First-principles data

With r2SCAN meta-GGA, we obtain for a neutral Al interstitial in TaNi2Al3 in P4/mmm (24-atom cell, from the pure elements) (remark: doubtful: a label or description may not fit the structure that was computed) a defect formation energy of 5.56 eV.

Calculations on CuBiO3 in Pnma with r2SCAN meta-GGA yield a theoretical energy gap of 0.00 eV.